Simulation summary

- (O$_{2}$)ZrF$_{5}$ (space group #65): r²SCAN+rVV10 hole eff. mass (in-plane) 1.8 m_e, hole DOS effective mass 3.2 m_e, N$_{V}$ (300 K) 1.4e+20 per cm³, VB1–VB2 splitting in the spin channel of the VBM 0.18 eV, splitting between the highest spin-up and highest spin-down valence states 0.05 eV